{"compound": "CoCu3Al6", "space_group": "#156", "system": "(11-20) surface, 6.1 Å film", "method": "GGA-PBEsol", "density of states within about 0.2 eV of the Fermi level [states/eV per atom]": 0.410}
{"compound": "Ba3TcO6", "space_group": "#12", "method": "BEEF-vdW", "density of states within about 0.2 eV of the Fermi level [states/eV per atom]": 0.708}
{"compound": "TiPtCuAl", "space_group": "#216", "system": "(110) surface, 10.8 Å film", "method": "HSE", "density of states within about 0.2 eV of the Fermi level [states/eV per atom]": 0.225}
{"compound": "Y3CuAl3Si2", "space_group": "#189", "system": "(10-10) surface, 17.8 Å film", "method": "GGA-PBEsol", "density of states within about 0.2 eV of the Fermi level [states/eV per atom]": 0.446}
{"compound": "Rh5AgIn4", "space_group": "#123", "system": "(110) surface, 9.0 Å film", "method": "HSE", "density of states within about 0.2 eV of the Fermi level [states/eV per atom]": 0.418}
{"compound": "CaSn2", "space_group": "#166", "system": "(11-20) surface, 4.4 Å film", "method": "DFT-LDA", "density of states within about 0.2 eV of the Fermi level [states/eV per atom]": 0.477}
{"compound": "Y2ScRh3", "space_group": "#65", "method": "GGA-PBEsol", "remark": "doubtful", "density of states within about 0.2 eV of the Fermi level [states/eV per atom]": 0.404}
{"compound": "CoPt2Ni", "space_group": "#166", "system": "(11-20) surface, 6.7 Å film", "method": "r²SCAN", "density of states within about 0.2 eV of the Fermi level [states/eV per atom]": 0.798, "spin polarisation near the Fermi level [%]": -51.79, "largest spin moment on one atom [μB]": 2.206}
{"compound": "NiSnSb", "space_group": "#31", "system": "(010) surface, 10.9 Å film", "method": "GGA-PBEsol", "remark": "doubtful", "density of states within about 0.2 eV of the Fermi level [states/eV per atom]": 0.556}
{"compound": "Co2PdNi6", "space_group": "#12", "method": "r2SCAN+SOC", "density of states within about 0.2 eV of the Fermi level [states/eV per atom]": 1.023, "largest spin moment on one atom [μB]": 1.965, "largest orbital moment on one atom, in size [μB]": 0.079}
{"compound": "Ti4AgAl5", "space_group": "#123", "system": "(110) surface, 4.0 Å film", "method": "r2SCAN+D3(BJ)", "density of states within about 0.2 eV of the Fermi level [states/eV per atom]": 1.351}
{"compound": "Ca2N (dicalcium nitride)", "system": "film, in (11-20) orientation,, about 7 Å thick, with Ba for the outermost Ca", "method": "rev-vdW-DF2", "density of states within about 0.2 eV of the Fermi level [states/eV per atom]": 0.436}
{"compound": "Y6As5Bi", "space_group": "#12", "system": "(010) surface, 12.4 Å film", "method": "r²SCAN", "density of states within about 0.2 eV of the Fermi level [states/eV per atom]": 0.091}
{"compound": "MgPtIn4", "space_group": "#140", "system": "(100) surface, 10.3 Å film", "method": "GGA-PBEsol", "remark": "doubtful", "density of states within about 0.2 eV of the Fermi level [states/eV per atom]": 0.564}
{"compound": "ThCr2Si2-type BaRu2As2", "method": "vdW-DF", "density of states within about 0.2 eV of the Fermi level [states/eV per atom]": 0.354}
{"compound": "CaCo2BP", "space_group": "I4mm", "system": "(100) surface, 5.4 Å film", "method": "DFT-LDA", "density of states within about 0.2 eV of the Fermi level [states/eV per atom]": 0.598}
{"compound": "V4Mo", "space_group": "#166", "system": "(0001) surface, 17.4 Å film", "method": "HSE", "density of states within about 0.2 eV of the Fermi level [states/eV per atom]": 1.083}
{"compound": "Y3Se2", "space_group": "R-3c", "system": "(10-11) surface, 11.3 Å film", "method": "GGA-PBEsol", "density of states within about 0.2 eV of the Fermi level [states/eV per atom]": 0.871}
{"compound": "YZrAs", "space_group": "#139", "system": "(100) surface, 8.1 Å film", "method": "GGA-PBEsol", "density of states within about 0.2 eV of the Fermi level [states/eV per atom]": 1.054}
{"compound": "BaCaZn", "system": "(110) film, about 11 Å thick", "method": "optPBE-vdW", "density of states within about 0.2 eV of the Fermi level [states/eV per atom]": 1.130}
{"compound": "BaRh2Ge2", "space_group": "#139", "system": "(101) surface, 7.9 Å film", "method": "r²SCAN", "density of states within about 0.2 eV of the Fermi level [states/eV per atom]": 0.655}
{"compound": "Ti3VAl2N2", "space_group": "#156", "system": "(11-20) surface, 7.3 Å film", "method": "r²SCAN", "density of states within about 0.2 eV of the Fermi level [states/eV per atom]": 0.600}
{"compound": "ordered Hf0.5Ti0.5NbGe", "space_group": "#107", "method": "HSE", "density of states within about 0.2 eV of the Fermi level [states/eV per atom]": 0.382}
{"compound": "B20 nickel monosilicide", "space_group": "#198", "method": "r2SCAN+rVV10", "density of states within about 0.2 eV of the Fermi level [states/eV per atom]": 0.311}